Simulation summary

NbMoS3Se [P3m1] was studied in GFN1-xTB (tight binding) (remark: doubtful: it relaxed to a cell whose proportions differ from the given one's by over 8%), where its average volume per atom equals 17.3 Å3/atom.
Within mBJ, RbLiWO4 [I-4] (remark: doubtful) is found to have a direction-averaged hole mass mh (harmonic mean) of 6.189 m_e.
Within mBEEF, BaSe2S [P-421m] (-1% uniaxial strain along [100]) is found to have a calculated min. direct gap of 1.648 eV.
MgZrCu4 [F-43m] was studied in EAM (force field), where its polycrystalline longitudinal sound velocity equals 4.873 km/s, its isotropic aggregate VS equals 2.483 km/s and its Debye temperature from elastic constants equals 339.5 K.
Within PBEsol, TiNbCSi [Pmm2] is found to have a formation energy of -0.33 eV/atom.
PdCu2Ga [P4/mmm] was studied in BLYP, where its formation energy equals -0.20 eV/atom.
La2SbTe [R3m] was studied in PBEsol, where its Debye temperature from elastic constants equals 209.6 K.
Ca2ThTe3S [Amm2] was studied in PBEsol, where its effective mass of electrons equals 0.48 m_e.